Calculated properties

| formula | space group | case | functional | result | lab value |
|---|---|---|---|---|---|
| Zr2PtNiSi4 | Pm | - | PBEsol | theoretical VBM–CBM gap 0.00 eV | - |
| RhCo6Pt | P4/mmm | -4.5% biaxial strain in the (100) plane | PBEsol+DMFT | highest long-lived on-site d-electron moment in the paramagnetic (PM) phase 0.781 μ_B; largest equal-time local magnetic moment of any d shell 1.636 μ_B; quasiparticle mass enhancement 2.111 | - |
| MgNb3Ir2NiIn2 | Amm2 | - | SevenNet-0 (machine-learned potential) | bulk modulus K 174 GPa | - |
| zinc metagermanate (ZnGeO3) | P21/m | - | MACE-MPA-0+D3(BJ) (machine-learned potential) | E_f -1.73 eV/atom | - |
| CsK2MnSe4 | I-42m | spins up-up-down | AM05 | magnetic moment 0.08 μB per atom | - |
| Ca3PSb | Pmmn | - | DD-r2SCANH | theoretical VBM–CBM gap 1.50 eV | - |
| platinum disulfide (PtS2) | R-3m | at 8 GPa | DD-r2SCANH | theoretical minimum direct energy gap 1.564 eV | - |
| LaCuO3 | R-3c | +1% biaxial strain in the (0001) plane | r²SCAN | unit cell dimension a 5.548 Å; c 13.06 Å; mass per unit volume 7.166 g/cm^3; average nearest-neighbor distance ⟨d_NN⟩ 2.062 Å; minimum distance from La to its nearest neighbors 2.474 Å; longest La bond length in the first coordination shell 2.719 Å | unstrained LaCuO3 (trigonal, R-3c): a = 5.499, c = 13.217 Å |
| BaCaMg4As4 | Cmmm | - | SevenNet-0 (machine-learned potential) | cell volume per atom 24.8 A^3/atom | - |
| CoCu | P-3m1 | at 15 GPa | PBEsol | magnetic moment 0.75 μB per atom | - |
| C6H14N4O4S2 | P-1 | at 1 GPa | evGW0@r2SCAN | theoretical VBM–CBM gap 5.97 eV | - |
| Ta8Ru3In | P4/mmm | - | PBEsol | E_f -0.11 eV/atom | - |